{"formula": "SnO", "sg": "Pca21", "case": "-1.5% uniaxial strain along [100]", "xc": "rev-vdW-DF2", "harmonic average of the effective mass of holes over crystal directions [m_e]": 1.095, "median optical transition energy E_med [eV]": 4.191, "strain energy E_s [meV/atom]": 0.853, "uniaxial stress (tension positive) [GPa]": -0.695}
{"formula": "SnGe5N8", "sg": "F-43m, #216", "xc": "PBEsol", "harmonic average of the effective mass of holes over crystal directions [m_e]": 0.950, "isotropic shear modulus μ (Hill approximation) [GPa]": 137.3, "modulus of elasticity (Hill average) [GPa]": 340.9, "elastic constant C11 [GPa]": 329.0, "elastic constant C12 [GPa]": 164.5}